DFT results

amorphous InGaZnO$_{4}$ with a low mass density of 4.75 g cm⁻³, O atom (bonded to 2 In and 1 Ga; to 2 In, 1 Ga and 1 Zn without the defect; 3.87 Å from the defect) at interstitial H (charge -1; as H on metal; nearest metals Ga at 1.6 Å, In at 2.6 Å, Zn at 2.7 Å, In at 3.4 Å and Ga at 3.6 Å)
functional: HSE06 on r²SCAN geometries
remark: such values missed their lab check; a learned potential made the glass; usually not the lowest form at this charge
NQCC C_Q for ¹⁷O: 4.72 MHz